At the HSE06 level, MgRuGa (Pmmm) ((100) in-plane biaxial strain of +2.4%) shows a density of states within about 0.2 eV of the Fermi energy of 0.450 states/eV per atom, an average Fermi velocity of 5.796 10⁵ m/s, an E_strained − E_unstrained of 10.94 meV/atom and a ⟨σ∥⟩ (tension positive) of 3.767 GPa.
According to r²SCAN-L, RuPdNi2 (P4/mmm) (on the lattice of MnPdNi2) (remark: doubtful: the cells may be in different spin or electronic states, so their differences needn't come from the stated change) has a density of states within about 0.2 eV of the Fermi energy of 1.365 states/eV per atom and an average Fermi velocity of 2.492 10⁵ m/s.
According to HSE06, TiNb5In2 (I4/mmm) has a density of states within about 0.2 eV of the Fermi energy of 0.507 states/eV per atom, a shear modulus (VRH average) of 64.40 GPa, a Young's modulus E in the Hill approximation of 168.7 GPa, a single-crystal elastic constant C11 of 264.4 GPa, a single-crystal elastic constant C12 of 87.93 GPa and a single-crystal elastic constant C13 of 112.7 GPa.
At the LDA level, TiMo2TaSi4 (Pmm2) (uniaxially strained by +3% along [010]) shows a density of states within about 0.2 eV of the Fermi energy of 0.455 states/eV per atom.
According to PBEsol, HfAl2Mn3 (P4/mmm) (remark: doubtful: it relaxed to a cell whose proportions differ from the given one's by over 8%) has a density of states within about 0.2 eV of the Fermi energy of 0.864 states/eV per atom, a spin polarization around the Fermi energy of -71.67 % and a largest single-site spin moment (m_max) of 2.001 Bohr magnetons.
According to PBEsol, Ta2Pd (P4/nmm) has a density of states within about 0.2 eV of the Fermi energy of 0.806 states/eV per atom.
According to LDA, ScCo3B2 (P6/mmm) has a density of states within about 0.2 eV of the Fermi energy of 0.518 states/eV per atom.
According to HISS, AgLaYAl (F-43m) has a density of states within about 0.2 eV of the Fermi energy of 0.598 states/eV per atom, an average Fermi velocity of 3.266 10⁵ m/s, a shear modulus (VRH average) of 30.87 GPa, a Young's modulus E in the Hill approximation of 79.00 GPa, a single-crystal elastic constant C11 of 88.99 GPa and a single-crystal elastic constant C12 of 45.03 GPa.
At the rev-vdW-DF2 level, TaPt2 (I4/mmm) shows a density of states within about 0.2 eV of the Fermi energy of 0.407 states/eV per atom, an average Fermi velocity of 5.187 10⁵ m/s, a shear modulus (VRH average) of 74.94 GPa, a Young's modulus E in the Hill approximation of 205.5 GPa, a single-crystal elastic constant C11 of 310.5 GPa and a single-crystal elastic constant C12 of 283.4 GPa.
According to HISS, CdI2-type titanium ditelluride (shear strain of +1.5% between the [1-100] and [11-20] directions) has a density of states within about 0.2 eV of the Fermi energy of 0.257 states/eV per atom and an average Fermi velocity of 4.500 10⁵ m/s.
According to r²SCAN+D3(BJ)+SOC, Mo2Si3C5 (R3m) (-0.5% uniaxial strain along [0001]) has a density of states within about 0.2 eV of the Fermi energy of 0.304 states/eV per atom.
According to LDA, HfPt5Al4 (P4/mmm) has a density of states within about 0.2 eV of the Fermi energy of 0.429 states/eV per atom.
At the r²SCAN+rVV10 level, Ga2As2STe5 (R3m) shows a density of states within about 0.2 eV of the Fermi energy of 0.189 states/eV per atom.
At the BEEF-vdW level, SnGe2C (R3m) shows a density of states within about 0.2 eV of the Fermi energy of 0.076 states/eV per atom.
At the AM05 level, C15 NbCr2 (uniaxially strained by +2.4% along [110]) shows a density of states within about 0.2 eV of the Fermi energy of 1.163 states/eV per atom.
According to HSEsol, PtNi5 (Cmmm) (same cell size and shape as CoNi5) has a density of states within about 0.2 eV of the Fermi energy of 0.319 states/eV per atom, a spin polarization around the Fermi energy of -32.13 % and a largest single-site spin moment (m_max) of 1.028 Bohr magnetons.